We ran rVV10 on C5H8S3 (C2/c) and found that its mean electron effective mass is 2.47 electron masses.
We ran MS2 on Hf2GeSiO8 (I-4, #82) and found that its mean electron effective mass is 1.40 electron masses.
When CaBa2Sb2 (P-3m1, #164) is calculated with WC (remark: doubtful: the gap is so narrow that the bands may be inverted), the mean electron effective mass is 0.37 electron masses.
We ran PBEsol on LaYAl2O6 (Imm2) (-0.8% uniaxial strain along [100]) and found that its mean electron effective mass is 0.78 electron masses.
We ran r²SCAN+rVV10 on hexagonal boron nitride (+0.5% axial strain in the [1-100] direction) and found that its mean electron effective mass is 0.54 electron masses.
When HgMgGe2P4 (I-4, #82) (ε = +2.4% along [001], all other strain components zero) is calculated with PBEsol+D3, the mean electron effective mass is 0.10 electron masses.
We ran r²SCAN+D3(BJ) on CdAg2SiS2Se2 (C2, #5) (+1.6% axial strain in the [010] direction) and found that its mean electron effective mass is 0.17 electron masses.
We ran PBEsol on Sc6S2OSe6 (Imm2, #44) (remark: doubtful) and found that its mean electron effective mass is 1.54 electron masses.
We ran optB88-vdW on C2HgN2 (I-42d, #122) (+1.5% shear, axes [110] and [001]) and found that its mean electron effective mass is 1.39 electron masses.
We ran r2SCAN on AuSc3O6 (P-1, #2) and found that its mean electron effective mass is 1.72 electron masses.
When OsO2F4 (P61, #169) is calculated with rVV10, the mean electron effective mass is 3.47 electron masses.
When Hf2SnS4Se2 (P3m1) is calculated with LDA (remark: doubtful: the gap is so narrow that the bands may be inverted), the mean electron effective mass is 0.42 electron masses.
We ran vdW-DF on AgCa2LiCl6 (R3, #146) (at 1.5 gigapascals) and found that its mean electron effective mass is 0.57 electron masses.
We ran TASK on CaSr3O4 (Pm-3m, #221) and found that its mean electron effective mass is 0.56 electron masses.
We ran rVV10 on C2H8FN4O4P (Cc, #9) (-1.6% axial strain in the [001] direction) (remark: doubtful) and found that its mean electron effective mass is 3.33 electron masses.
We ran PBEsol on SnCa2Te3 (P-3m1, #164) and found that its mean electron effective mass is 0.42 electron masses.
When ZrMo2O8 (zirconium molybdate) (C2/m, #12) (ε = +1.6% along [001], all other strain components zero) is calculated with TASK, the mean electron effective mass is 1.05 electron masses.
When HfCaN2O8 (P-3, #147) is calculated with PBEsol (remark: doubtful), the mean electron effective mass is 3.65 electron masses.
We ran SCAN+rVV10 on C8H9NOS (P-1) (at 4.5 GPa) (remark: doubtful) and found that its mean electron effective mass is 2.78 electron masses.
We ran PBEsol on AlTlCs2Cl6 (Fm-3m, #225) (ε_biax = -1.5% in the (111) plane) (remark: doubtful) and found that its mean electron effective mass is 0.40 electron masses.
We ran SG4 on NbTaI6Br2 (C2, #5) (-0.75% axial strain in the [010] direction) (remark: doubtful: the gap is so narrow that the bands may be inverted) and found that its mean electron effective mass is 1.41 electron masses.
We ran r2SCAN on CuScS2 (R-3m, #166) and found that its mean electron effective mass is 0.75 electron masses.
We ran LDA on BiSbO4 (bismuth antimonate) (I41/amd, #141) (remark: doubtful) and found that its mean electron effective mass is 1.26 electron masses.
We ran r²SCAN+rVV10 on C5H5N3S (P-1, #2) and found that its mean electron effective mass is 2.46 electron masses.